Simulation summary

Within r²SCAN ΔSCF on r²SCAN+rVV10 geometries, a surface F atom (bonded to Hf; 0.5 Å below the adsorbate-free surface's top heavy atom) beside intact adsorbed XeF2 on fluorinated (1̄11) surface of monoclinic HfO₂ with 18.3 F atoms per nm² (coverage 0.76 per nm²) (remark: its lab check passed, but had no case like this; the surface is metastable, as it has a lower form; a bond of the surface opens) is found to have a core-level F 1s binding energy (from the vacuum level of the adsorbate-free surface, calibrated to one measured line) of 691.15 eV.
Within r2SCAN, an O atom (bonded to 1 In and 2 Ga; 1.79 Å from the defect) at interstitial H (charge +1; as a hydroxyl; nearest metals Zn at 2.4 Å, Ga at 2.4 Å, In at 2.6 Å, In at 2.6 Å and In at 2.7 Å) in a-InGaZnO (In:Ga:Zn = 1:2:1) (remark: not checked against measurements; a learned potential made the glass; without the cell's charged background, about 0.2 eV higher per unit of positive charge; with the core hole its sign may differ) is found to have an initial-state O 1s binding-energy shift (relative to its element's mean in the defect-free film) of 0.55 eV and an initial-state O 1s binding-energy shift (relative to the same atom without the defect) of 0.47 eV.
Within r²SCAN+rVV10, the reaction P=O + H2 → P(H)-OH of one molecule with one P=O bond in B- and P-doped silica glass with B:P:Si = 3:2:14 (simulated as Si₂₈B₆P₄O₇₅) (at one 1.46 Å bond picked for a low transition state, with the attacked P bonded to O at 1.46, O at 1.56, O at 1.57 and O at 1.58 Å, and the double bond's O to 1 P) (remark: this method missed its lab check on reaction energies; the glass is a bond-switching model) is found to have a reaction energy (from the free gas and the empty glass, negative if favourable) of 0.37 eV.
Within r²SCAN+rVV10//rev-vdW-DF2, Ir(MeCp)(chd) adsorbed on Ir(211) precovered with 7.7 CO per nm² (1.82 nm² cell, chd: 1,3-cyclohexadiene) (remark: the same calculation in rev-vdW-DF2 missed its lab check on clean surfaces; an adsorbate's ring lies on the surface, and has nearly left its metal) is found to have an adsorption energy (negative if bound) of -2.36 eV.
Within r²SCAN+rVV10, perovskite-phase BaZrO₃ with C occupying 1 of the Zr sites in 8 formula units (stress-free, space group R3m, pseudocubic axes a ≤ b ≤ c) (remark: not checked against measurements; the cell is polar, so this may be a frozen ferroelectric's response; its symmetry isn't settled; includes local shifts around the defects) is found to have an ionic polarization from formal charges of 25.6 μC/cm².
a T-phase (P4mm) PbZr₀.₅Ti₀.₅O₃ (001) layer between two grounded V (001) contacts (17 cation planes thick, ending in PbO, ordered alloy, bcc V strained to fit the film, single domain) was studied in r²SCAN+rVV10 (remark: not checked against measurements), where its lower principal strain of the electrode to fit the film (positive if tensile) equals -5.3 % and its higher principal strain of the electrode to fit the film (positive if tensile) equals -5.3 %.
Within HSE06-D3(BJ)//r²SCAN+rVV10, the reaction Zr* + 4 F* + 3 HI(g) → ZrFI3(g) + 3 HF(g) at the added Zr atom (originally bonded to 6 F) on β-phase ZrF₄(100) with a single added ZrF₄ unit (1.54 nm² cell) (remark: r2SCAN+rVV10 missed its lab check on which materials etch) is found to have an overall reaction energy per atom removed of 2.25 eV.
the first intermediate in the aqueous cleavage of the Si-N bond of Si(NH2)(OH)2-NH2 (a cluster model of silicon nitride) by OH⁻ with N(CH3)4⁺ (3 further explicit waters, etchant at 1 mol/L, its parts already together, associative path; at this point: adduct) was studied in B3LYP-D4/C-PCM, where its Si-N distance (bond to the leaving group) equals 1.770 Å.